With r2SCAN meta-GGA, we obtain for intermetallic Ir3InGa2 [P4/mmm] an unscreened plasma frequency of 5.70 eV, a square root of the mean-square Fermi velocity of 7.89 ×10⁵ m/s, a product of electrical resistivity ρ and carrier mean free path λ of 13.2 ×10⁻¹⁶ Ω m², a minimum unscreened plasma frequency of 5.51 eV, a highest plasma frequency ωp in any direction of 6.07 eV and a resistivity × MFP along the best axis of 9.94 ×10⁻¹⁶ Ω m².
With r2SCAN meta-GGA, we obtain for Rh2Ti4S9 [P-3c1] a L* (CIELAB colour) of 67, a colour parameter a* of 6, a CIE b* of 3 and a CIELAB chroma of 7.
Calculations on In2TiTa2S6 [C2/m] with r2SCAN meta-GGA yield a mean net atomic charge of In from Bader analysis of 0.57 e, a mean net atomic charge of Ti from Bader analysis of 1.75 e, a mean net atomic charge of Ta from Bader analysis of 1.82 e and a mean net atomic charge of S from Bader analysis of -1.09 e.
With r2SCAN+rVV10, we obtain for potassium tin selenide (KSn2Se4) [Cm] a calculated minimum direct band gap with spin-orbit coupling of 1.75 eV.